DFT results

Q: What does r²SCAN+rVV10 with HSE06 band edges give for a C-for-Se substitution in triclinic Ge<sub>4</sub>Se<sub>3</sub>S (P-1) (ordered alloy, Wyckoff position 2i, coordinated by 3 Ge at an average distance of 2.57 Å) (remark: a further charge may be stable)?
A: The highest stable charge is 0.00 e and the lowest stable charge is -2 e.

Task: estimate the HSE06 result for fcc Ba (cell and coordinates from the r²SCAN meta-GGA) (remark: this method found a gap on its coarse mesh, which may be false; the lattice has imaginary phonons at 295 K in one or more functionals).
Answer: product ρλ of resistivity and mean free path (constant mean free path) 90.8 ×10⁻¹⁶ Ω m²

Task: estimate the rev-vdW-DF2 result for the surface reaction NH<sub>3</sub>_ads + Br_ads → NH<sub>2</sub>_ads + HBr_ads on Al-terminated Al<sub>3</sub>Ta(110).
Answer: N-H distance in the transition state (breaking bond) 1.74 Å, H-Br distance in the transition state (forming bond) 1.54 Å, magnitude of the transition state's imaginary frequency (rigid slab) 291 cm-1, net Bader charge on the adsorbate in the transition state -0.88 e and zero-point correction to the forward barrier -0.16 eV

Task: estimate the HSE06 (relaxed in HSE06) result for a-In-Ga-Zn-O (In:Ga:Zn = 1:3:6) containing an H_i defect (averaged across sites) (remark: a learned potential made the glass; probably too shallow; leaves out levels buried in the valence band, so may be too shallow).
Answer: filled Kohn-Sham level of H relative to the conduction band minimum (charge -1) -2.18 eV

Task: estimate the r²SCAN with semicore states result for an O atom (bonded to 3 In and 1 Ga at 1.87 to 2.22 Å) in amorphous In-Ga-Zn oxide (In:Ga:Zn = 3:1:1) (defect-free, quenched sample 3) (remark: such values missed their lab check; a learned potential made the glass; the sign means little, as η is near 1).
Answer: quadrupole coupling C_Q of ¹⁷O 2.30 MHz

Task: estimate the HSE06 result for N on O's site next to N on O's site in monoclinic HfO2 (P21/c) (charge -1, spin 1/2, on the O site with 4 Hf at a mean 2.20 Å and the O site with 4 Hf at a mean 2.20 Å, about Ci symmetry, nucleus: Hf with 6 O at 2.04 to 2.26 Å and 1 N at 2.17 Å, 2.17 Å from the atom with the most spin, mean of 2 alike) (remark: this charge is never the stable one; the isotropic part lacks core polarization).
Answer: isotropic ¹⁷⁷Hf hyperfine coupling a 11.4 MHz and axial ¹⁷⁷Hf hyperfine coupling b (A∥ = a + 2b) 2.19 MHz

Q: What does r²SCAN+rVV10 give for the reaction GeH4 → GeH3* + H* (dissociative adsorption) on bare Ir(111) (1.02 nm² cell) (remark: this method missed its lab check on barriers; no saddle was found)?
A: The activation barrier (from the start of the path) is 0.00 eV.

Q: What does r2SCAN give for the double Shockley-type stacking fault (DSSF) with Zhdanov notation (6,2) on (0001) in hexagonal SiC (P6<sub>3</sub>mc) (4H polytype, Zhdanov notation read towards the Si face) (remark: not checked against measurements)?
A: The fault energy is -0.1 mJ/m².

Q: What does optB86b-vdW on r²SCAN geometries give for Ru migration by the vacancy mechanism in TaC (Fm-3m) (on C's site, paired with a vacancy of C) (remark: not checked against measurements)?
A: The solute-vacancy binding energy (positive if they attract) is 0.12 eV.

Task: estimate the rev-vdW-DF2 result for the (110) face of copper with one nitrogen atom incorporated substitutionally in its first atomic layer (N moves off-site on relaxation).
Answer: height of N above the clean surface's top atoms -0.73 Å, displacement of N from the lattice site 1.27 Å, distance from N to the nearest Cu 1.88 Å, Bader charge of N -1.00 e and largest displacement of a host atom 0.21 Å

Task: estimate the HSE06 result for a Ta interstitial in beta-Si<sub>3</sub>N<sub>4</sub> (P6<sub>3</sub>/m) (charge +3, spin 1, about S6 symmetry, nucleus: Si with 4 N at 1.73 to 1.75 Å, 5.77 Å from the atom with the most spin, mean of 6 alike) (remark: the isotropic part lacks core polarization).
Answer: principal ²⁹Si hyperfine value (smallest in size) -0.25 MHz, principal ²⁹Si hyperfine value (middle in size) -0.29 MHz and principal ²⁹Si hyperfine value (largest in size) -0.57 MHz

Q: What does r2SCAN give for polar orthorhombic (Pca21) Hf0.5Zr0.5O2 with Dy on 6.25% of the cation sites and compensating vacancies on 1.56% of the O sites (stress-free, one quasi-random Hf15Zr15Dy2O63 cell, single domain, axis 1 the long one and 3 along the polarization as counted from fluorite) (remark: not checked against measurements)?
A: The elastic constant C11 is 353 GPa, the elastic constant C22 is 382 GPa, the elastic constant C33 is 381 GPa, the elastic constant C23 is 126 GPa, the elastic constant C13 is 108 GPa and the elastic constant C12 is 139 GPa.

Task: estimate the harmonic transition-state theory on rev-vdW-DF2 result for the transfer of a cyclo[CCHCHCHCH] ligand from Nb(cyclo[CCHCHCHCH])(CO)<sub>4</sub>* to the Si-terminated NbSi<sub>2</sub>(10-12) surface, leaving Nb(CO)<sub>4</sub>* (remark: this method missed its lab check on barriers; the surface itself rearranges).
Answer: log10 of the forward rate constant in s⁻¹ (200 °C) 4.1, log10 of the forward rate constant in s⁻¹ (300 °C) 6.2, log10 of the forward rate constant in s⁻¹ (400 °C) 7.6 and log10 of the backward rate constant in s⁻¹ (300 °C, per site at unit coverages) -2.5

Task: estimate the r²SCAN+rVV10 result for the reaction Sb (adatom) + As (top layer) → Sb (top layer) + As (adatom) (an adatom's exchange into the top layer) on clean InAs(110) (1.57 nm² cell) (remark: not checked against measurements; a lower path may exist).
Answer: activation barrier 0.90 eV and reverse barrier 0.52 eV

Q: What does B2GP-PLYP-D3(BJ)//ωB97X-D3(BJ) give for the gas-phase dissociative ionization e⁻ + GaH2(NHtBu) → GaH2 + NHtBu⁺ (rearranged) + 2 e⁻ (remark: not checked against measurements)?
A: The thermochemical threshold energy at 0 K is 8.72 eV.

Q: What does r²SCAN+rVV10 give for the reaction N(g) → N(surface) on N/Al(111) with 14.5 N atoms nm⁻² adsorbed on the originally clean surface (0.83 nm² supercell) (remark: this method missed its lab check; a rebuilt layer, which a real surface needn't reach)?
A: The mean reaction energy (from zero up to this coverage) is -7.02 eV.